Hg7GaSr8 (Cmmm), pair arrangement: intermediate; DFT-r2SCAN; shortest distance between the two Ga atoms: 5.597 Å
GaAl11Mo3Ti3 (Cm), pair arrangement: intermediate; DFT-r2SCAN; shortest distance between the two Ga atoms: 3.807 Å